Simulation summary

1. MoTe2 (space group P-6m2): r2SCAN and r2SCAN+rVV10 (remark: signs depend on the cell's orientation) electronic contribution to the electro-optic coefficient r22 0.10 pm/V
2. tetragonal Ga2ZnSiAs4 (space group No. 121): r²SCAN (remark: signs depend on the cell's orientation) electronic contribution to the electro-optic coefficient r63 3.12 pm/V, electronic contribution to the electro-optic coefficient r41 3.08 pm/V
3. tetragonal Ca4P2Te (space group No. 122): r2SCAN and r2SCAN+rVV10 (remark: signs depend on the cell's orientation) electronic contribution to the electro-optic coefficient r41 -0.35 pm/V, electronic contribution to the electro-optic coefficient r63 -0.35 pm/V
4. monoclinic tellurium disulfide (TeS2) (space group No. 5): r2SCAN and r2SCAN+rVV10 (remark: signs depend on the cell's orientation) electronic contribution to the electro-optic coefficient r22 -10.7 pm/V, electronic contribution to the electro-optic coefficient r61 5.39 pm/V, electronic contribution to the electro-optic coefficient r12 7.24 pm/V, electronic contribution to the electro-optic coefficient r43 -2.68 pm/V, electronic contribution to the electro-optic coefficient r32 -1.99 pm/V, electronic contribution to the electro-optic coefficient r63 1.60 pm/V
5. tetragonal Al2GeTe4 (space group No. 82): r2SCAN and r2SCAN+rVV10 (remark: signs depend on the cell's orientation) electronic contribution to the electro-optic coefficient r51 -0.91 pm/V, electronic contribution to the electro-optic coefficient r41 0.17 pm/V, electronic contribution to the electro-optic coefficient r13 -0.74 pm/V, electronic contribution to the electro-optic coefficient r63 0.14 pm/V
6. SrAl12O19 (space group P63mc): r²SCAN (remark: signs depend on the cell's orientation) electronic contribution to the electro-optic coefficient r33 0.06 pm/V, electronic contribution to the electro-optic coefficient r51 -0.03 pm/V, electronic contribution to the electro-optic coefficient r13 -0.03 pm/V
7. monoclinic calcium tellurite (CaTeO3) (space group No. 4): r²SCAN (remark: signs depend on the cell's orientation) electronic contribution to the electro-optic coefficient r32 -0.36 pm/V, electronic contribution to the electro-optic coefficient r22 -0.69 pm/V, electronic contribution to the electro-optic coefficient r43 -0.36 pm/V, electronic contribution to the electro-optic coefficient r41 0.14 pm/V, electronic contribution to the electro-optic coefficient r61 0.06 pm/V, electronic contribution to the electro-optic coefficient r52 0.15 pm/V
8. Ga3VO7 (space group R3m): r²SCAN (remark: signs depend on the cell's orientation) electronic contribution to the electro-optic coefficient r33 -2.58 pm/V, electronic contribution to the electro-optic coefficient r22 0.60 pm/V, electronic contribution to the electro-optic coefficient r51 0.26 pm/V, electronic contribution to the electro-optic coefficient r13 0.26 pm/V
9. monoclinic ZnMg2O3 (space group No. 9): r²SCAN (remark: signs depend on the cell's orientation) electronic contribution to the electro-optic coefficient r33 -0.94 pm/V, electronic contribution to the electro-optic coefficient r11 0.61 pm/V, electronic contribution to the electro-optic coefficient r62 -0.63 pm/V, electronic contribution to the electro-optic coefficient r21 -0.63 pm/V, electronic contribution to the electro-optic coefficient r13 0.45 pm/V, electronic contribution to the electro-optic coefficient r51 0.45 pm/V
10. rhombohedral Zn4Se3S (space group No. 160): r²SCAN (remark: signs depend on the cell's orientation) electronic contribution to the electro-optic coefficient r33 -2.38 pm/V, electronic contribution to the electro-optic coefficient r22 -1.61 pm/V, electronic contribution to the electro-optic coefficient r51 1.10 pm/V, electronic contribution to the electro-optic coefficient r13 1.10 pm/V
11. orthorhombic VBiSr2O6 (space group No. 36): r²SCAN (remark: signs depend on the cell's orientation) electronic contribution to the electro-optic coefficient r13 0.44 pm/V, electronic contribution to the electro-optic coefficient r23 0.35 pm/V, electronic contribution to the electro-optic coefficient r42 0.30 pm/V, electronic contribution to the electro-optic coefficient r51 0.38 pm/V, electronic contribution to the electro-optic coefficient r33 -0.61 pm/V
12. Ag2AlSbTe4 (space group I-4): r2SCAN and r2SCAN+rVV10 (remark: signs depend on the cell's orientation) electronic contribution to the electro-optic coefficient r63 3.56 pm/V, electronic contribution to the electro-optic coefficient r13 -1.51 pm/V, electronic contribution to the electro-optic coefficient r51 -1.47 pm/V, electronic contribution to the electro-optic coefficient r41 3.47 pm/V
13. rhombohedral TaCu3TeSe3 (space group No. 160): r²SCAN (remark: signs depend on the cell's orientation) electronic contribution to the electro-optic coefficient r33 -1.48 pm/V, electronic contribution to the electro-optic coefficient r13 0.88 pm/V, electronic contribution to the electro-optic coefficient r51 0.85 pm/V, electronic contribution to the electro-optic coefficient r22 0.27 pm/V
14. rhombohedral CdMgO2 (space group No. 160): r²SCAN (remark: signs depend on the cell's orientation) electronic contribution to the electro-optic coefficient r22 3.83 pm/V, electronic contribution to the electro-optic coefficient r51 3.45 pm/V, electronic contribution to the electro-optic coefficient r13 3.43 pm/V, electronic contribution to the electro-optic coefficient r33 2.78 pm/V
15. tetragonal Hg2GeSiP4 (space group No. 82): r²SCAN (remark: signs depend on the cell's orientation) electronic contribution to the electro-optic coefficient r63 -4.30 pm/V, electronic contribution to the electro-optic coefficient r41 -4.40 pm/V, electronic contribution to the electro-optic coefficient r51 0.47 pm/V, electronic contribution to the electro-optic coefficient r13 0.45 pm/V
16. ZnAl2Te4 (space group P-42m): r2SCAN and r2SCAN+rVV10 (remark: signs depend on the cell's orientation) electronic contribution to the electro-optic coefficient r63 -2.72 pm/V, electronic contribution to the electro-optic coefficient r41 -2.70 pm/V
17. zinc silicate phase II: r²SCAN (remark: signs depend on the cell's orientation) electronic contribution to the electro-optic coefficient r63 -0.08 pm/V, electronic contribution to the electro-optic coefficient r41 -0.09 pm/V
18. orthorhombic TaLaCa2N4 (space group No. 31): r²SCAN (remark: signs depend on the cell's orientation) electronic contribution to the electro-optic coefficient r33 -1.67 pm/V, electronic contribution to the electro-optic coefficient r23 0.78 pm/V, electronic contribution to the electro-optic coefficient r13 0.57 pm/V, electronic contribution to the electro-optic coefficient r42 0.72 pm/V, electronic contribution to the electro-optic coefficient r51 0.58 pm/V
19. tetragonal AlInSb2 (space group No. 115): r2SCAN and r2SCAN+rVV10 (remark: signs depend on the cell's orientation) electronic contribution to the electro-optic coefficient r51 3.77 pm/V, electronic contribution to the electro-optic coefficient r13 3.76 pm/V
20. tetragonal WAg2Se4 (space group No. 121): r2SCAN and r2SCAN+rVV10 (remark: signs depend on the cell's orientation) electronic contribution to the electro-optic coefficient r41 -3.79 pm/V, electronic contribution to the electro-optic coefficient r63 -3.36 pm/V
21. trigonal SNGS (Sr3Ga3NbSi2O14) (space group No. 150): r²SCAN (remark: signs depend on the cell's orientation) electronic contribution to the electro-optic coefficient r11 0.35 pm/V, electronic contribution to the electro-optic coefficient r41 0.00 pm/V
22. o-hafnium oxide (space group No. 29): r²SCAN (remark: signs depend on the cell's orientation) electronic contribution to the electro-optic coefficient r13 0.80 pm/V, electronic contribution to the electro-optic coefficient r33 -1.26 pm/V, electronic contribution to the electro-optic coefficient r23 0.43 pm/V, electronic contribution to the electro-optic coefficient r51 0.80 pm/V, electronic contribution to the electro-optic coefficient r42 0.45 pm/V
23. tetragonal Al3AgAs2Te2 (space group No. 115): r2SCAN and r2SCAN+rVV10 (remark: signs depend on the cell's orientation) electronic contribution to the electro-optic coefficient r51 -1.40 pm/V, electronic contribution to the electro-optic coefficient r13 -1.47 pm/V
24. Cu6TaNbS8 (space group P-4m2): r²SCAN (remark: signs depend on the cell's orientation) electronic contribution to the electro-optic coefficient r51 0.80 pm/V, electronic contribution to the electro-optic coefficient r13 0.80 pm/V
25. trigonal VTaBaO6 (space group No. 143): r²SCAN (remark: signs depend on the cell's orientation) electronic contribution to the electro-optic coefficient r51 0.83 pm/V, electronic contribution to the electro-optic coefficient r22 1.09 pm/V, electronic contribution to the electro-optic coefficient r11 -1.12 pm/V, electronic contribution to the electro-optic coefficient r13 0.58 pm/V, electronic contribution to the electro-optic coefficient r33 -1.20 pm/V, electronic contribution to the electro-optic coefficient r41 0.00 pm/V
26. monoclinic Bi6ZnO16S2 (space group No. 5): r²SCAN (remark: signs depend on the cell's orientation) electronic contribution to the electro-optic coefficient r32 0.22 pm/V, electronic contribution to the electro-optic coefficient r43 0.23 pm/V, electronic contribution to the electro-optic coefficient r22 0.21 pm/V, electronic contribution to the electro-optic coefficient r61 -0.20 pm/V, electronic contribution to the electro-optic coefficient r52 -0.06 pm/V, electronic contribution to the electro-optic coefficient r63 -0.06 pm/V
27. monoclinic SnGe3S4 (space group No. 6): r2SCAN and r2SCAN+rVV10 (remark: signs depend on the cell's orientation) electronic contribution to the electro-optic coefficient r33 0.41 pm/V, electronic contribution to the electro-optic coefficient r13 0.35 pm/V, electronic contribution to the electro-optic coefficient r11 -0.99 pm/V, electronic contribution to the electro-optic coefficient r51 0.34 pm/V, electronic contribution to the electro-optic coefficient r62 -1.27 pm/V, electronic contribution to the electro-optic coefficient r53 -0.09 pm/V
28. BaTaNbS6 (space group P3): r2SCAN and r2SCAN+rVV10 (remark: signs depend on the cell's orientation) electronic contribution to the electro-optic coefficient r33 1.90 pm/V, electronic contribution to the electro-optic coefficient r11 1.42 pm/V, electronic contribution to the electro-optic coefficient r51 1.17 pm/V, electronic contribution to the electro-optic coefficient r13 0.73 pm/V, electronic contribution to the electro-optic coefficient r22 0.46 pm/V, electronic contribution to the electro-optic coefficient r41 0.00 pm/V
29. Bi2TiO5 (space group Cmc21): r²SCAN (remark: signs depend on the cell's orientation) electronic contribution to the electro-optic coefficient r42 0.51 pm/V, electronic contribution to the electro-optic coefficient r23 0.51 pm/V, electronic contribution to the electro-optic coefficient r13 0.39 pm/V, electronic contribution to the electro-optic coefficient r51 0.39 pm/V, electronic contribution to the electro-optic coefficient r33 -0.49 pm/V
30. orthorhombic AlZnON (space group No. 26): r²SCAN (remark: signs depend on the cell's orientation) electronic contribution to the electro-optic coefficient r33 0.80 pm/V, electronic contribution to the electro-optic coefficient r42 -0.29 pm/V, electronic contribution to the electro-optic coefficient r23 -0.30 pm/V, electronic contribution to the electro-optic coefficient r13 -0.01 pm/V, electronic contribution to the electro-optic coefficient r51 -0.01 pm/V
31. cubic Be3ZnTe4 (space group No. 215): r²SCAN (remark: signs depend on the cell's orientation) electronic contribution to the electro-optic coefficient r41 -1.25 pm/V
32. orthorhombic Sn4OF6 (space group No. 19): r²SCAN (remark: signs depend on the cell's orientation) electronic contribution to the electro-optic coefficient r63 0.15 pm/V, electronic contribution to the electro-optic coefficient r52 0.15 pm/V, electronic contribution to the electro-optic coefficient r41 0.15 pm/V